r2SCAN+U run on Mn3O2(BO3) (space group Pbam) finished: total magnetic moment per atom = 0.00 μB per atom
r2SCAN+U run on magnesium manganese vanadium fluoride MgMnVF6 (space group P4_2nm) finished: total magnetic moment per atom = 0.22 μB per atom